According to r2SCAN on HSE06 geometries, the Sc-N pair (Sc_Al–N_i) in Al1 N1 (charge +1, spin 1, about Cs symmetry, nucleus: N with 1 N at 1.26 Å, 2 Al at 1.91 Å and 1 Sc at 2.44 Å, part of the defect, 1.26 Å from the atom with the most spin) has a quadrupolar coupling constant C_Q for nitrogen-14 of -1.43 MHz and a net unpaired spin inside the atomic Voronoi polyhedron of 0.681 electrons.